First-principles data

hybrid DFT (HSE06) run on Cu2 Pt1 Rh1(11-20) [R3m, no. 160], 5.3 Å thick film finished: vacuum work function = 4.88 eV
hybrid DFT (HSE06) run on Fe1 Pd1 Sb2 Ti2 [I-42d, no. 122] finished: density = 7.793 g/cc, average nearest-neighbor distance ⟨dNN⟩ = 2.550 angstrom, lattice parameter along the a axis = 6.006 angstrom, c-axis lattice parameter = 11.85 angstrom, mean Pd–neighbor distance (8 nearest neighbors) = 2.646 angstrom
DFT (PBEsol) run on Ca2 Cu4 Mg1(101) [I4/mcm, no. 140], 12.0 Å thick film finished: vacuum work function = 3.44 eV
M06-2X run on Ca3 N3 Nb1 [Cmcm, no. 63] finished: computed maximum bandgap in the neighbourhood of the Fermi energy = 3.293 eV, computed energy gap between occupied and unoccupied states = 3.293 eV